## Ac2Te3S2 (Cmcm)
DFT (r2SCAN) results
net magnetic moment μ: 0.00 μB/atom

## Sr4SiAs4 (P-43n)
r2SCAN+rVV10 results
lattice thermal conductivity along the a axis at 300 K from the Boltzmann transport equation with r2SCAN: 2.24 W m-1 K-1
κ_lat,b (300 K, BTE, r2SCAN): 2.24 W m-1 K-1
κL,c(300 K) from DFT (r2SCAN) + phonon BTE: 2.24 W m-1 K-1
r2SCAN BTE mean free path Λ50 at 50% thermal conductivity accumulation at 300 K: 67.4 nm
isotope-pure κph at T = 300 K, averaged over directions (BTE, r2SCAN): 2.24 W m-1 K-1
τ_4ph⁻¹/τ_tot⁻¹ for heat-carrying modes (r2SCAN-BTE, T = 300 K): 3.0 %